First-principles data

According to transition-state theory on r2SCAN+rVV10, the etch step (*Ge)2(*SiF)GeF + HF(g) → (*Ge)2GeF2 + *SiHF (HF breaking the Ge-Si dimer bond) on Si0.5Ge0.5(100)-(2×1) with one F per dimer atom (simulation cell with a 1.22 nm² cross-section parallel to the surface) (remark: this method missed its lab check on barriers; one random arrangement of the alloy) has a log10 of the rate of passing over the activation barrier in s⁻¹ per available site, gas reactant at 1 Torr, 25 °C of -15.3, a log10 of the rate of passing over the activation barrier in s⁻¹ per available site, gas reactant at 1 Torr, 250 °C of -7.4, a log10 of the rate of passing over the activation barrier in s⁻¹ per available site, gas reactant at 1 Torr, 600 °C of -3.1, a log10(k/s⁻¹) from the adsorbed state at 25 °C of -12.4, a log10(k/s⁻¹) from the adsorbed state at 250 °C of -1.5 and a log10(k/s⁻¹) from the adsorbed state at 600 °C of 4.3.

According to transition-state theory on RPBE//r2SCAN+rVV10, the etch step (*O)3Si(CH3) + HF(g) → (*O)2SiF(CH3) + *OH (HF breaking the Si-O back bond) on SiO2(101) surface in the α-cristobalite phase with a silanol number of 4.9 OH/nm² (single silanols) (computational cell spanning 1.63 nm² in the surface plane) (remark: r2SCAN+rVV10 missed its lab check on barriers) has a log₁₀[r(1 Torr, 25 °C)/s⁻¹] for reaction from the gas phase (r per free site) of -20.6, a log₁₀[r(1 Torr, 250 °C)/s⁻¹] for reaction from the gas phase (r per free site) of -10.8, a log₁₀[r(1 Torr, 600 °C)/s⁻¹] for reaction from the gas phase (r per free site) of -5.5, a log10(k/s⁻¹) for barrier crossing from the adsorbed state at 25 °C of -15.1, a log10(k/s⁻¹) for barrier crossing from the adsorbed state at 250 °C of -3.4 and a log10(k/s⁻¹) for barrier crossing from the adsorbed state at 600 °C of 2.9.